{"compound": "In2Ga2S2TeSe", "space_group": "P31m", "method": "PET-MAD-S 1.6+D3(BJ) (machine-learned potential)", "ΔE_f [eV atom⁻¹]": -0.61}
{"compound": "tetragonal bismuthyl chloride", "system": "-2% uniaxial strain along [001]", "method": "r2SCAN+D4", "E_strain [meV per atom]": 1.210, "uniaxial stress (+ tensile, − compressive) [GPa]": -0.889}
{"compound": "LaLuAl₂O₆", "space_group": "I-42m, tetragonal", "system": "+3% biaxial strain in the (001) plane", "method": "PBE", "E_strain [meV per atom]": 16.27, "average in-plane stress (tensile positive) [GPa]": 7.663}
{"compound": "wurtzite aluminum monophosphide", "method": "LDA", "remark": "without LO-TO splitting", "highest optical phonon frequency at Γ [cm^-1]": 440}
{"compound": "NiAl₂", "space_group": "P-3m1, trigonal", "method": "r2SCAN", "remark": "doubtful", "average electron speed at the Fermi level [10⁵ m/s]": 6.087}
{"compound": "CdBe5Se6", "space_group": "P3m1", "method": "PBEsol", "elastic constant C13 [GPa]": 34.89, "elastic constant C33 [GPa]": 172.4, "elastic constant C44 [GPa]": 31.84, "Poisson's ratio from the Hill-averaged bulk and shear moduli": 0.263, "longitudinal sound velocity v_l (polycrystalline) [km/s]": 5.161, "shear sound speed (polycrystalline) [km/s]": 2.926}
{"compound": "Ba3CaF8", "space_group": "Pm-3m", "method": "r2SCAN", "average volume per atom [Å³/atom]": 18.1}
{"compound": "ordered W₀.₅Mo₀.₅S₂", "system": "two-dimensional (2D) nanosheet, +1% biaxial strain in its plane", "method": "HSE06", "calculated band gap [eV]": 2.05}
{"compound": "CdSCl", "space_group": "P2₁/m, monoclinic", "method": "PET-OMat-S+D3(BJ) (machine-learned potential)", "ΔE_f [eV atom⁻¹]": -0.83}
{"compound": "Ba2MnCdO4", "space_group": "P4/mmm", "system": "+1.2% biaxial strain in the (001) plane", "method": "PBEsol", "net spin moment [μB per atom]": 0.00}
{"compound": "K3NaHg8", "space_group": "P3m1", "method": "PBE", "average volume per atom [Å³/atom]": 31.3}
{"compound": "EuNi₂As₂", "space_group": "I4/mmm, tetragonal", "system": "+1.6% biaxial strain in the (001) plane, other dimensions held", "method": "SevenNet-l3i5 (machine-learned potential)", "E_strain [meV per atom]": 5.106, "average in-plane stress (tensile positive) [GPa]": 2.932}
{"compound": "Cd3SeTe2", "space_group": "Imm2", "system": "on the lattice of Hg3SeTe2", "method": "PBE", "B_0 [GPa]": 34}
{"compound": "GaAl3N4", "space_group": "P-43m", "method": "PBE", "remark": "doubtful: the result may have an error that comes from the set-up or the analysis", "electron effective mass m* [mₑ]": 0.35}
{"compound": "ordered AlP₀.₇₅As₀.₂₅", "space_group": "Amm2, orthorhombic", "system": "+1% biaxial strain in the (001) plane", "method": "HSE06@PBE", "calculated E_g (direct) [eV]": 2.104}
{"compound": "Zr₆AlSiC₄", "space_group": "P-6m2, hexagonal", "method": "PBE", "remark": "doubtful: it includes the strain energy of another functional's geometry", "ΔE_f [eV atom⁻¹]": -0.83}